Computed values

At the r2SCAN+rVV10 level, acetone adsorbed on bare α-MoO3(010) (molecular adsorbate, areal density 0.77 nm⁻²) shows a shortest nonbonded distance from adsorbate O to surface Mo of 3.23 Å.